## Sn$_{2}$Nb$_{2}$O$_{7}$ (No. 12)
DFT-r2SCAN results
density ρ: 5.66 g/cm^3
E$_{compound}$ − E$_{competing}$ phases: 100 meV atom⁻¹
atomization energy per atom: 5.84 eV per atom